First-principles data

| Compound | Case | Method | Remark | Ge 3d5/2 core-level binding energy (CLBE, from the surface's pre-adsorption vacuum level, aligned to one measured peak) [eV] | Ge 3d5/2 binding energy shift relative to the substrate peak [eV] |
|---|---|---|---|---|---|
| bare (100)-oriented germanium surface with asymmetric dimers in a primitive (2×2) pattern | surface Ge atom (bonded to 3 Ge, and to Cl of the adsorbate; 0.5 Å below the adsorbate-free surface's top heavy atom) beside reacted SiH3Cl (split into SiH3 (on Ge) and Cl (on Ge)), coverage 0.78 per nm² | HSE06 ΔSCF on r2SCAN+rVV10 geometries | its lab check passed, but had no case like this; a 3p hole stands in for the 3d one; other products may be lower | 34.30 | 0.48 |